DFT results

gallium monoarsenide (F-43m), under uniaxial strain perpendicular to (110), in-plane lattice parameters fixed by r²SCAN → longitudinal stiffness coefficient in the linear elastic regime 143 GPa
gallium mononitride (P6<sub>3</sub>mc), hexagonal wurtzite, one-dimensional strain perpendicular to (0001), lateral cell dimensions kept constant by r²SCAN → longitudinal stiffness coefficient in the linear elastic regime 397 GPa
carbon (Fd-3m), under uniaxial strain perpendicular to (100), in-plane lattice parameters fixed by r²SCAN → longitudinal stiffness coefficient in the linear elastic regime 1116 GPa